Calculated properties

formula & symmetry & functional & result \\
\hline
tetragonal LaPd2Al9 & I41/amd & DFT (r2SCAN) & elastic tensor component C11 151 GPa; elastic tensor component C12 86.2 GPa; elastic tensor component C13 77.9 GPa; elastic tensor component C33 134 GPa; elastic tensor component C44 44.3 GPa; elastic tensor component C66 73.5 GPa \\
orthorhombic CoUO4 & Imma & r²SCAN+U & elastic tensor component C11 281 GPa; elastic tensor component C12 39.7 GPa; elastic tensor component C13 11.5 GPa; elastic tensor component C22 272 GPa; elastic tensor component C23 75.2 GPa; elastic tensor component C33 229 GPa \\